Simulation summary

Compound & Symmetry & Functional & Remark & Highest phonon wavenumber at q = 0 (without LO–TO splitting) [1/cm] \\
\hline
Zn$_2$SnGeN$_4$ & Pc & r²SCANh & without LO-TO splitting & 751 \\
NpWO$_6$ & P4 & r²SCAN+U & without LO-TO splitting & 924 \\